| crystal | symmetry | system | functional | remark | result |
|---|---|---|---|---|---|
| Se on Ga's site in free-standing monolayer GaSe | - | - | HSE06 | such values missed their lab check | (-1/-2) level relative to the valence band maximum 2.89 eV; (-1/-2) level's depth below the conduction band minimum -0.04 eV; position of the -1/-2 defect transition level relative to E_vac -3.42 eV |
| substitutional O on the S site in a freestanding puckered GeS monolayer | - | - | r2SCAN+rVV10 | an unsure charge correction; such values missed their lab check | (-1/-2) level relative to the valence band maximum 2.31 eV; (-1/-2) level's depth below the conduction band minimum -0.33 eV; position of the -1/-2 defect transition level relative to E_vac -3.03 eV |
| β-gallium(III) oxide | - | interstitial Ag atom (Ag_{i}) | DD-RSH-CAM | a lower state may be missing; less sure for a partly filled d or f shell; a charge may not be stable; the carriers may be the host's own; the host's gap may be too wide; this method missed its lab check | (+4/+3) level relative to the valence band maximum 0.59 eV; (+4/+3) level's depth below the conduction band minimum 5.16 eV |
| tetragonal rutile stannic oxide | - | interstitial Cl atom (Cl_{i}) | G0W0 from r2SCAN + r2SCAN relaxation energies | a lower state may be missing; an unsure finite-size correction; the host's gap may be too narrow; not converged with the cell's size; not checked against measurements | (+3/+1) level relative to the valence band maximum 0.67 eV |
| cubic ordered InAs0.25P0.75 | P-43m | interstitial N atom (N_{i}), atomically ordered alloy | HSE06 | a lower state may be missing; this method missed its lab check | (+1/0) level relative to the valence band maximum 0.32 eV; (+1/0) level's depth below the conduction band minimum 0.83 eV |
| Be on B's site in free-standing monolayer h-BN | - | - | HSE06 | such values missed their lab check | (0/-1) level relative to the valence band maximum 1.28 eV; position of the 0/-1 defect transition level relative to E_vac -5.29 eV |
| 4H-silicon carbide | - | substitutional Ta impurity at the C site (TaC), 2a site, CN = 4 (Si), d_avg = 1.89 Å | DD-RSH-CAM | spin-orbit coupling matters here, and is left out; less sure for a partly filled d or f shell | (+3/+2) level relative to the valence band maximum 0.50 eV; (+3/+2) level's depth below the conduction band minimum 2.84 eV; (+2/+1) level relative to the valence band maximum 1.42 eV; (+2/+1) level's depth below the conduction band minimum 1.91 eV; (+1/0) level relative to the valence band maximum 2.57 eV; (+1/0) level's depth below the conduction band minimum 0.77 eV |
| a vacancy of S beside a vacancy of S in the same plane in free-standing monolayer 1T-PtS2 | - | - | rev-vdW-DF2 | such values missed their lab check | (-1/-2) level relative to the valence band maximum 2.55 eV; (-1/-2) level's depth below the conduction band minimum -0.79 eV; position of the -1/-2 defect transition level relative to E_vac -4.01 eV |